Task: estimate the PBEsol result for a single Ag adatom on 4H-SiC(0001), with one H on each top Si atom (remark: the same calculation in r2SCAN+rVV10 missed its lab check on barriers).
Answer: minimum activation energy for surface diffusion by hopping 0.045 eV

Q: What does r2SCAN+rVV10 give for a single Ru adatom on Cl-covered Pt(111) (θ_Cl = 0.25 ML) (remark: not checked against measurements; the adatom is metastable, as it's lower once it enters or rearranges the surface; it may sink or react before it hops; it has partly or wholly broken a bond of the surface; functionals disagree on its spin; the slab's magnetism may be an artefact; the clean slab's structure differs between functionals; the added element's arrangement is assumed)?
A: The minimum activation energy for surface diffusion by hopping is 0.380 eV.

Task: estimate the r2SCAN+rVV10 result for an adsorbed Ru monomer on a pseudomorphic Co double layer on Rh(111) (remark: not checked against measurements; the search for paths was incomplete; a lower site may have been missed; it's partly embedded in the top layer; functionals disagree on its spin; the added element's arrangement is assumed).
Answer: minimum activation energy for surface diffusion by hopping 0.392 eV and activation energy for adatom exchange with a surface atom 0.510 eV

Q: What does rev-vdW-DF2 give for a single Sb adatom on TiN(111) with 1 ML of O occupying the sites of the next N layer (remark: the same calculation in r2SCAN+rVV10 missed its lab check on barriers; an idealized termination)?
A: The minimum activation energy for surface diffusion by hopping is 0.215 eV.

Q: What does PBEsol give for an isolated Ta adatom on Hf(0001) (remark: the same calculation in r2SCAN+rVV10 missed its lab check on barriers)?
A: The minimum activation energy for surface diffusion by hopping is 0.095 eV.

Task: estimate the RPBE result for an isolated Cr adatom on Ta(100) (remark: the same calculation in r2SCAN+rVV10 missed its lab check on barriers; functionals disagree on its spin).
Answer: minimum activation energy for surface diffusion by hopping 0.968 eV

Q: What does PBEsol give for an isolated Ta adatom on W(100) (remark: the same calculation in r2SCAN+rVV10 missed its lab check on barriers)?
A: The minimum activation energy for surface diffusion by hopping is 1.782 eV, the activation energy for surface diffusion by hopping, second-lowest-barrier direction is 1.799 eV and the activation energy for adatom exchange with a surface atom is 1.974 eV.

Q: What does PBEsol give for Ag adatom on monolayer WSe₂, biaxial tensile strain ε = 1.5%, single-adatom limit (remark: the same calculation in r2SCAN+rVV10 missed its lab check on barriers)?
A: The minimum activation energy for surface diffusion by hopping is 0.079 eV.

Q: What does PBEsol give for a single cobalt adatom supported on monolayer ZrS₂ in the 1T phase (remark: the same calculation in r2SCAN+rVV10 missed its lab check on barriers)?
A: The minimum activation energy for surface diffusion by hopping is 1.264 eV.

Task: estimate the PBEsol result for a single Al adatom on monolayer MoS2 under 3% of biaxial tension (remark: the same calculation in r2SCAN+rVV10 missed its lab check on barriers).
Answer: minimum activation energy for surface diffusion by hopping 0.304 eV

Q: What does RPBE give for an isolated Sb adatom on Ni(111) (remark: the same calculation in r2SCAN+rVV10 missed its lab check on barriers)?
A: The minimum activation energy for surface diffusion by hopping is 0.072 eV.

Q: What does r2SCAN+rVV10 give for an isolated Bi adatom on Al(100) (remark: this method missed its lab check on barriers)?
A: The minimum activation energy for surface diffusion by hopping is 0.671 eV.

Q: What does r2SCAN+rVV10 give for a single Sn adatom on Ru(0001), with a full layer of H in fcc hollows (remark: this method missed its lab check on barriers)?
A: The minimum activation energy for surface diffusion by hopping is 0.670 eV.

Q: What does PBEsol give for a single Ni adatom on monolayer 1T-PtS2 (remark: the same calculation in r2SCAN+rVV10 missed its lab check on barriers)?
A: The minimum activation energy for surface diffusion by hopping is 0.346 eV.

Q: What does RPBE give for an isolated W adatom on Zr(0001) (remark: the same calculation in r2SCAN+rVV10 missed its lab check on barriers; the program warned about an electronic state; functionals disagree on its spin; the slab's magnetism may be an artefact)?
A: The minimum activation energy for surface diffusion by hopping is 0.324 eV and the activation energy for adatom exchange with a surface atom is 0.486 eV.

Task: estimate the PBEsol result for an isolated Ir adatom on Zn(0001) (remark: the same calculation in r2SCAN+rVV10 missed its lab check on barriers; the adatom is metastable, as it's lower once it enters or rearranges the surface; the adatom is partly embedded, or the surface buckles under it).
Answer: minimum activation energy for surface diffusion by hopping 0.669 eV